Calculated properties

With r2SCAN meta-GGA, we obtain for BaSrTi2O6 (Fm-3m) (+1% biaxial strain in the (001) plane) a density of 5.507 g/cm³, a mean distance to the nearest neighbour of 2.146 Å, a shortest distance from Ba to its first shell of neighbours of 2.803 Å, a longest distance from Ba to its first shell of neighbours of 2.826 Å and a strain normal to the (001) plane of -0.644 %.
With DFT (PBE), we obtain for MgZn2Se3 (P3m1) a density of 4.400 g/cm³, a mean distance to the nearest neighbour of 2.497 Å, a lattice constant a of 4.111 Å, a lattice constant c of 10.11 Å and a mean distance from the Se site to its 4 nearest neighbours of 2.521 Å.
Calculations on MnPt4 (I4/mmm) with DFT (PBE) yield a density of 18.17 g/cm³, a mean distance to the nearest neighbour of 2.734 Å, a lattice constant a of 2.797 Å, a lattice constant c of 19.52 Å and a mean distance from the Pt site to its 12 nearest neighbours of 2.800 Å.
With r2SCAN meta-GGA, we obtain for TiZrMoSi6 (P2) a density of 5.102 g/cm³, a mean distance to the nearest neighbour of 2.555 Å, a lattice constant a of 4.770 Å, a lattice constant b of 6.594 Å, a lattice constant c of 4.786 Å and a β of the conventional cell of 119.2 °.